First-principles data

CsCuGaF6 (Imma, no. 74) by r2SCAN => m_e* 12.00 m_0
Cs2KSnSb2 (Ibam, no. 72) by r2SCAN+rVV10 => shortest Sn–Sb distance 3.01 Å, shortest K–Sb distance 3.47 Å, shortest Cs–Sb distance 3.85 Å
Ta5Ge3 (I4/mcm, no. 140) by r2SCAN => Ta 5d orbital occupancy per atom 4.1, tantalum 5d band centre (filled states only, Fermi level at zero) -2.92 eV, Ge 4s orbital occupancy per atom 1.2, germanium 4s band centre (filled states only, Fermi level at zero) -10.37 eV, Ge 4p orbital occupancy per atom 3.0, germanium 4p band centre (filled states only, Fermi level at zero) -4.54 eV
Sc5CN4 (I4/m) by r2SCAN => unscreened Drude plasma frequency ħω_p 3.36 eV, minimum unscreened plasma energy over polarizations 2.74 eV, lowest bulk plasmon energy 12.77 eV, solar absorptance α_s (opaque) 63 %, light transmittance τ_v of a 10 nm layer 54 %, spectral width of the indefinite-permittivity range 0.03 eV
Cu6AlGe (Pmm2, no. 25) by r2SCAN => Cu 3d orbital occupancy per atom 9.7, copper 3d band centre (filled states only, Fermi level at zero) -3.47 eV, Al 3p orbital occupancy per atom 2.9, aluminum 3p band centre (filled states only, Fermi level at zero) -3.94 eV, Ge 4s orbital occupancy per atom 1.6, germanium 4s band centre (filled states only, Fermi level at zero) -9.21 eV
Y3CuAl5 (P-62m) by r2SCAN => ΔE_f -0.54 eV per atom
NiPd3 (I4/mmm, no. 139) by HSE06 => calculated bandgap 0.00 eV
TiNb2Rh9 (P4/mmm, no. 123) by r2SCAN => unsigned quadrupole coupling constant (QCC) of Nb 1.03 MHz, position of the highest-frequency peak in the niobium NQR spectrum 0.172 MHz